DFT results

At the HISS level, a regular Si-Si bond with added H near the interface of SiO2 on Si0.5Ge0.5(001) strained to Si (1.6 Å into the Si0.5Ge0.5 from interface 1) (remark: one site in one model; shallow levels aren't counted; its depth differs with its charge) shows a stable charge state q at EF = EV (Si0.5Ge0.5) of 1 e and a stable charge state for the Fermi level at the Si0.5Ge0.5 conduction band minimum of -1 e.